DFT results

Calculations on Li4Ca4SbPAs2 (space group Fmm2) with PBE (remark: doubtful: the cell and its end members may not have kept one structure) yield an energy of mixing ΔE_mix (reference states: Li2Ca2PAs and Li2Ca2SbAs, both in space group Pmm2) of 9.209 meV/atom.